When AlLa2N3 [C2/c] is calculated with r2SCAN, the shortest Al–N distance is 1.85 Å and the shortest La–N distance is 2.49 Å.
We ran r2SCAN+rVV10 on Sc2Te3 [C2/m] and found that its shortest Sc–Te distance is 2.90 Å.
We ran r2SCAN+U on CrDyO3 [Pnma] and found that its shortest Cr–O distance is 1.98 Å and its shortest Dy–O distance is 2.23 Å.
When La2O6W [Pmn21] is calculated with r2SCAN, the shortest W–O distance is 1.77 Å and the shortest La–O distance is 2.35 Å.
When ordered CuGaTe1.5S0.5 [C2] is calculated with r2SCAN+rVV10, the shortest Cu–S distance is 2.27 Å, the shortest Ga–S distance is 2.34 Å and the shortest Cu–Te distance is 2.55 Å.
We ran r2SCAN+rVV10 on Cd2HgSeTe2 [Cmc21] and found that its shortest Cd–Se distance is 2.64 Å, its shortest Hg–Se distance is 2.67 Å and its shortest Hg–Te distance is 2.81 Å.
We ran r2SCAN+rVV10 on Sb2SeS2 [R-3m] and found that its shortest Sb–S distance is 2.67 Å and its shortest Sb–Se distance is 2.98 Å.
We ran r2SCAN on melilite-type Ba2Ge2OS6Zn and found that its shortest Ge–O distance is 1.84 Å, its shortest Ge–S distance is 2.15 Å, its shortest Zn–S distance is 2.34 Å and its shortest Ba–O distance is 3.04 Å.
When CoMg6O8 [Fm-3m] is calculated with r2SCAN+U, the shortest Co–O distance is 1.90 Å and the shortest Mg–O distance is 2.08 Å.
We ran r2SCAN on AgBa2O6Te [I4/m] and found that its shortest Te–O distance is 1.92 Å, its shortest Ag–O distance is 2.17 Å and its shortest Ba–O distance is 2.80 Å.
When BrLi10N3 [P-6m2] is calculated with r2SCAN, the shortest Li–N distance is 1.92 Å and the shortest Li–Br distance is 2.88 Å.
When La5Mo2O12 [P1] is calculated with r2SCAN+U, the shortest Mo–O distance is 1.89 Å and the shortest La–O distance is 2.42 Å.
We ran r2SCAN on F2NaO2V [P21] and found that its shortest V–O distance is 1.58 Å, its shortest V–F distance is 1.85 Å and its shortest Na–F distance is 2.26 Å.
We ran r2SCAN on CuO2Pt [Pmna] and found that its shortest Cu–O distance is 1.96 Å and its shortest Pt–O distance is 2.02 Å.
When CrCuP2Se6 [C2] is calculated with r2SCAN+rVV10, the distance between nearest phosphorus atoms is 2.20 Å, the shortest P–Se distance is 2.20 Å, the shortest Cr–Se distance is 2.56 Å and the shortest Cu–Se distance is 2.61 Å.
We ran r2SCAN on AgMgO4P [I-4] and found that its shortest P–O distance is 1.54 Å, its shortest Mg–O distance is 1.94 Å and its shortest Ag–O distance is 2.40 Å.
We ran r2SCAN on Ag4ZrS4 [I-42m] and found that its shortest Zr–S distance is 2.43 Å and its shortest Ag–S distance is 2.55 Å.
When PW3 [I-42m] is calculated with r2SCAN, the shortest W–P distance is 2.43 Å.
We ran r2SCAN on Al2Mg3N4 [C2/c] and found that its shortest Al–N distance is 1.86 Å and its shortest Mg–N distance is 2.14 Å.
When TbRe2SiC [Cmcm] is calculated with r2SCAN, the shortest Re–C distance is 1.94 Å, the shortest Re–Si distance is 2.47 Å and the shortest Tb–C distance is 2.72 Å.
When BaNiO8Se2 [R-3] is calculated with r2SCAN+U, the shortest Se–O distance is 1.65 Å, the shortest Ni–O distance is 2.07 Å and the shortest Ba–O distance is 2.92 Å.
We ran r2SCAN+rVV10 on O6Sb2U [C2/m] and found that its shortest U–O distance is 1.82 Å and its shortest Sb–O distance is 1.96 Å.
We ran r2SCAN on pyrochlore O7Ti2Tm2 and found that its shortest Ti–O distance is 1.95 Å and its shortest Tm–O distance is 2.16 Å.
When wurtzite-stannite CdGeLi2S4 is calculated with r2SCAN, the shortest Ge–S distance is 2.22 Å, the shortest Li–S distance is 2.39 Å and the shortest Cd–S distance is 2.53 Å.
We ran r2SCAN on O3W [P212121] and found that its shortest W–O distance is 1.75 Å.
When CNbV2 [Cmcm] is calculated with r2SCAN, the shortest V–C distance is 2.18 Å and the shortest Nb–C distance is 2.46 Å.
We ran r2SCAN+U on Cl2Mn3O8Sr4 [I4/mmm] and found that its shortest Mn–O distance is 1.92 Å, its shortest Sr–O distance is 2.52 Å and its shortest Sr–Cl distance is 2.98 Å.
We ran r2SCAN on β-B5LaO9 and found that its shortest B–O distance is 1.36 Å and its shortest La–O distance is 2.43 Å.
We ran r2SCAN on O6Si2Sn [C2/c] and found that its shortest Si–O distance is 1.60 Å and its shortest Sn–O distance is 1.97 Å.
We ran r2SCAN on BaAgSF [P4/nmm] and found that its shortest Ba–F distance is 2.63 Å and its shortest Ag–S distance is 2.69 Å.
We ran r2SCAN on Pb(OH)I [Pnma] and found that its shortest O–H distance is 0.97 Å, its shortest Pb–O distance is 2.38 Å and its shortest H–I distance is 3.06 Å.
We ran r2SCAN on Ba6HfO8 [Fm-3m] and found that its shortest Hf–O distance is 2.14 Å and its shortest Ba–O distance is 2.69 Å.